Relaxed structures from a DFT study of these cases:
- bulk tetragonal (P4mm) KNbO3; stress-free
- bulk fcc Rh; stress-free
- a shorted capacitor of tetragonal (P4mm) KNbO3 (001) between Rh(001) electrodes; 16 cation planes thick, ending in NbO2 below and KO above, fcc Rh strained to fit the film, abrupt single-domain model

They can include metastable forms, forms that only their symmetry keeps from distorting, and reference structures, such as a clean host or a free molecule. Many lattices were held, and may come from another functional. Learned potentials proposed many of the starting structures, and made any amorphous part.

A periodic stack of film and electrode (8 K, 8 Nb, 24 O and 10 Rh atoms), relaxed in r2SCAN+rVV10 with its third lattice vector free:
50
Lattice="3.9696 0 0 0 3.9696 0 0 1.9848 42.0215" pbc="T T T"
K 0 3.97 0.027
O 0 1.985 1.929
O 1.985 3.97 1.93
Nb 1.985 1.985 2.078
O 1.985 1.985 3.944
K 0 3.97 4.049
O 0 1.985 5.986
O 1.985 3.97 5.987
Nb 1.985 1.985 6.138
O 1.985 1.985 8.003
K 0 3.97 8.102
O 0 1.985 10.044
O 1.985 3.97 10.045
Nb 1.985 1.985 10.197
O 1.985 1.985 12.062
K 0 3.97 12.161
O 0 1.985 14.103
O 1.985 3.97 14.102
Nb 1.985 1.985 14.254
O 1.985 1.985 16.118
K 0 3.97 16.218
O 0 1.985 18.157
O 1.985 3.97 18.158
Nb 1.985 1.985 18.309
O 1.985 1.985 20.173
K 0 3.97 20.272
O 0 1.985 22.213
O 1.985 3.97 22.213
Nb 1.985 1.985 22.365
O 1.985 1.985 24.228
K 0 3.97 24.309
O 0 1.985 26.257
O 1.985 3.97 26.255
Nb 1.985 1.985 26.428
K 0 3.97 28.1
O 1.985 1.985 28.297
Rh 1.985 1.985 30.509
Rh 0 3.97 30.809
Rh 0 1.985 32.406
Rh 1.985 3.97 32.427
Rh 1.985 1.985 34.259
Rh 0 3.97 34.268
Rh 0 1.985 36.101
Rh 1.985 3.97 36.06
Rh 1.985 1.985 37.896
Rh 0 3.97 37.879
O 1.985 1.985 39.97
O 0 3.97 39.959
Nb 1.985 3.97 40.019
O 1.985 3.97 41.91

A periodic stack of film and electrode (8 K, 8 Nb, 24 O and 10 Rh atoms), relaxed in r2SCAN+rVV10 with its third lattice vector free:
50
Lattice="3.9696 0 0 0 3.9696 0 0 1.9848 42.0038" pbc="T T T"
O 1.985 1.985 0.014
K 0 3.97 0.206
Nb 1.985 1.985 1.883
O 0 1.985 2.055
O 1.985 3.97 2.054
K 0 3.97 4.005
O 1.985 1.985 4.084
Nb 1.985 1.985 5.948
O 0 1.985 6.1
O 1.985 3.97 6.1
K 0 3.97 8.041
O 1.985 1.985 8.138
Nb 1.985 1.985 10.002
O 0 1.985 10.153
O 1.985 3.97 10.154
K 0 3.97 12.094
O 1.985 1.985 12.192
Nb 1.985 1.985 14.057
O 0 1.985 14.209
O 1.985 3.97 14.208
K 0 3.97 16.149
O 1.985 1.985 16.247
Nb 1.985 1.985 18.111
O 0 1.985 18.262
O 1.985 3.97 18.262
K 0 3.97 20.202
O 1.985 1.985 20.3
Nb 1.985 1.985 22.164
O 0 1.985 22.315
O 1.985 3.97 22.315
K 0 3.97 24.253
O 1.985 1.985 24.355
Nb 1.985 1.985 26.221
O 0 1.985 26.368
O 1.985 3.97 26.368
K 0 3.97 28.267
O 1.985 1.985 28.403
O 0 1.985 30.348
Nb 1.985 1.985 30.293
O 1.985 3.97 30.338
Rh 0 1.985 32.426
Rh 1.985 3.97 32.41
Rh 1.985 1.985 34.245
Rh 0 3.97 34.205
Rh 0 1.985 36.037
Rh 1.985 3.97 36.045
Rh 1.985 1.985 37.877
Rh 0 3.97 37.9
Rh 0 1.985 39.497
Rh 1.985 3.97 39.796
